Computed values

Q: What does PBE+D3(BJ) give for Se substituting for S (site 1 of 3) in Bi4S3Te3 [Cm] (1 in 9)?
A: The ΔE_sub is 0.18 eV.

Task: estimate the GGA-PBEsol result for substitutional Sn on the Bi site in La5Bi3 [P6_3/mcm] (16.7% Sn).
Answer: a 9.575 Å, c 6.621 Å, average distance from the dopant site to its 11 nearest neighbors 3.495 Å and atomic volume change ΔΩ/Ω0 -0.157 %

Task: estimate the r²SCAN result for substitutional Nb on the Mo site in 2H-MoSe2 (under +3% of biaxial strain in the (0001) plane, 25% Nb) (remark: doubtful: the moment doesn't fit the electron count, so bands are partly filled on this k-mesh).
Answer: total spin moment per cell 0.807 μ_B and max. atomic spin moment ms 0.512 μ_B

Task: estimate the GGA-PBE result for Si4Ge3C [P-43m].
Answer: average DOS within approximately ±0.4 eV of the Fermi level 0.092 states/eV per atom